Formula  Symmetry  Case  Functional  Remark  Result
RbPbH<sub>2</sub>  C2, No. 5  -  r2SCAN meta-GGA  -  atomic volume 30.3 A^3/atom
ZrTiFeAl<sub>3</sub>  R3m, No. 160  -  AM05  doubtful: it includes the strain energy of another functional's geometry  ΔH<sub>mix</sub> relative to Zr<sub>2</sub>FeAl<sub>3</sub> (R-3m) and Ti<sub>2</sub>FeAl<sub>3</sub> (R-3m) 7.130 meV atom⁻¹
ordered EuS<sub>0.25</sub>Te<sub>0.75</sub>  C2/m, No. 12  -  MACE-MPA-0 (machine-learned potential)  -  heat of formation -1.79 eV/atom
TaTiMo<sub>2</sub>Si<sub>4</sub>  Pm, No. 6  -  PET-MAD-S 1.6 (machine-learned potential)  -  Hill shear modulus 102.9 GPa; E<sub>Hill</sub> 263.4 GPa; isotropic Poisson ratio (VRH) 0.280; longitudinal wave speed c<sub>L</sub> in a polycrystal 6.634 km s⁻¹; transverse wave speed c<sub>T</sub> in a polycrystalline solid 3.669 km s⁻¹; θ<sub>D</sub>^el 499.4 K
MgHfAu<sub>2</sub>  Fm-3m, No. 225  -  r2SCAN meta-GGA  -  c<sub>44</sub> 57.97 GPa; isotropic Poisson ratio (VRH) 0.368; longitudinal wave speed c<sub>L</sub> in a polycrystal 3.729 km s⁻¹; transverse wave speed c<sub>T</sub> in a polycrystalline solid 1.704 km s⁻¹; θ<sub>D</sub>^el 217.1 K
Mg<sub>3</sub>Hg<sub>3</sub>S<sub>4</sub>Se<sub>2</sub>  P3m1, No. 156  on the lattice of Cd3Hg3S4Se2  PET-OMAD-S+D3(BJ) (machine-learned potential)  without LO-TO splitting  highest optical phonon frequency at Γ 354 1/cm
Zr<sub>2</sub>Au<sub>3</sub>  P4/nmm, No. 129  -  DFT-LDA  -  density of states within about 0.2 eV of the Fermi energy 0.490 states/eV per atom
Mo<sub>2</sub>SnS<sub>2</sub>Se<sub>4</sub>  P3m1, No. 156  -  r²SCAN+rVV10  -  atomic volume 21.9 A^3/atom